| formula | space group | method | energy relative to the Pcca structure [meV/atom] |
|---|---|---|---|
| LiHS | Ama2, orthorhombic | AM05 | 0.070 |